r2SCAN+D3(BJ) predicts that a sheet of InSbS2Se [P21/m] (2 layers) has a VBM depth below vacuum of 5.98 eV.